DFT results

Compound  Symmetry  System  Method  Lattice constant a [Å]  Lattice constant c [Å]  Mean distance from the doped site to its 4 nearest neighbours [Å]  Change in volume per atom [%]
GaAl5P4As2  P3m1  Si substituting for Ga, 1 in 4  DFT-r2SCAN  3.918  19.12  2.359  -0.452